r2SCAN meta-GGA gives RuPtAgAl (space group F4̄3m) a net moment of 0.39 μB per atom. r2SCAN meta-GGA gives RuNiPd₄ (space group Amm2) a density of states within about 0.2 eV of the Fermi level of 0.825 states/eV per atom, a spin polarisation near the Fermi level of -29.78 % and a largest spin moment on one atom of 1.925 μB. DFT (PBEsol) gives Hf₃Ru₄Zn (space group R3̄m) ((0001) plane strained biaxially by +1%) a density of states within about 0.2 eV of the Fermi level of 0.481 states/eV per atom, an energy relative to the unstrained cell of 3.368 meV/atom and a mean in-plane stress, positive in tension of 3.499 GPa. r2SCAN meta-GGA predicts that ordered Fe₂CoSi₀.₅Ge₀.₅ (space group P4̄m2) (sheared by +2.25% between the [001] and [100] axes) has a net moment of 1.39 μB per atom. r2SCAN meta-GGA gives Sc₄Pt₃Zn (space group P4/mmm) a volume of 17.9 Å³ per atom. DFT (PBEsol) predicts that L12 ZrIr₃ (space group Pm3̄m) (pressurized to 2 GPa) has a bulk modulus of 310 GPa. PET-OMat-S (machine-learned potential) gives TaCo₆Al₅ (space group Cmmm) a volume of 12.2 Å³ per atom. PET-OMat-S (machine-learned potential) gives In₆GaN₇ (space group R3) (-2.4% [11̄00] uniaxial strain) an energy relative to the unstrained cell of 4.700 meV/atom and a uniaxial stress, positive in tension of -4.027 GPa. r2SCAN meta-GGA predicts that Ti₇W₆ (space group R3̄m) has a density of 10.82 g/cm³, a mean distance to the nearest neighbour of 2.670 Å, a lattice constant a of 5.213 Å, a lattice constant c of 28.14 Å and a mean distance from the W site to its 12 nearest neighbours of 2.837 Å. DFT-LDA predicts that Zr₂VReGe₂ (space group P4̄m2) has a volume of 16.2 Å³ per atom. r2SCAN meta-GGA gives Y2C3 (space group I-43d) (-3% uniaxial strain along [110], other dimensions held) a mean distance to the nearest neighbour of 1.782 Å and a longest distance from Y to its first shell of neighbours of 3.017 Å. HSE06 hybrid DFT predicts that Na2ZnSnSe4 (space group I-42m) (at 2 GPa) has a calculated band gap of 2.51 eV. r2SCAN meta-GGA predicts that BaZn2Si2O7 (space group Cmcm) (+3% shear strain between [100] and [001]) has a mean electron mass of 0.42 electron masses. PET-OMat-S+D3(BJ) (machine-learned potential) predicts that La₂S₂Se (space group R3̄m) has a bulk modulus of 47 GPa. r2SCAN meta-GGA gives CaBi₂TiO₆ (space group R3) an onset of strong absorption (10 per μm) of 3.373 eV, a reflectance at 589 nm of 19.49 %, a refractive index at 589 nm of 2.581, an extinction coefficient at 589 nm of 0.000, a refractive index at 193 nm of 2.269 and an extinction coefficient at 193 nm of 1.660. B3PW91 gives BiAs7S12 (space group Pm) (+1.6% biaxial strain in the (010) plane, other dimensions held) a calculated smallest direct gap of 2.119 eV.